Q: What does HSE06 give for FeNb2NiSn2 [I-42d]?
A: The calculated density is 8.607 g/cm^3, the average nearest-neighbor distance is 2.524 Å, the a-axis length is 5.923 Å, the c lattice constant is 11.83 Å and the average distance between Ni and its 8 nearest neighbours is 2.578 Å.

Task: estimate the r2SCAN+D3(BJ) result for Bi3SbSe8 [P1].
Answer: calculated density 6.563 g/cm^3, average nearest-neighbor distance 2.568 Å, a-axis length 5.979 Å, cell parameter along the b axis 8.178 Å, c lattice constant 8.492 Å and average distance between Sb and its 5 nearest neighbours 2.832 Å

Task: estimate the PBEsol result for As4B5Sb [R3m].
Answer: atomic volume 14.5 Å³/atom

Task: estimate the HSE06 result for BaSrNiPtPb6 [Amm2].
Answer: ΔEf -0.41 eV per atom